Computed values

freestanding (1̄11)-oriented monoclinic HfO₂ (P21/c) thin film with a thickness of 3 cation layers, with 4 × (O replaced by 2 F) on each face per 44 Å² cell | one-shot HSE06 on r2SCAN+rVV10 orbitals and geometries (remark: not checked against measurements; the k-mesh can miss a band edge) | mean IE of the two faces: 10.84 eV | mean electron affinity of the two faces: 4.37 eV | computed bandgap (counting any surface states): 6.47 eV